Computed values

amorphous In-Ga-Zn oxide (In:Ga:Zn = 1:1:4), O atom (bonded to 2 In and 2 Zn; 3.09 Å from the defect) at an O vacancy holding one H (charge -1; as H on metal; the missing O was bonded to 1 In and 2 Zn; nearest metals Zn at 1.9 Å, Zn at 1.9 Å, In at 2.5 Å, Zn at 3.0 Å and Ga at 3.1 Å) by LAK on r²SCAN geometries (remark: such values missed their lab check; a learned potential made the glass; metals trap two of the electrons, and in HSE06 such forms are almost never as stable as charge +1; includes a lasting rearrangement of the glass) => nuclear quadrupole coupling constant C_Q of ¹⁷O 2.11 MHz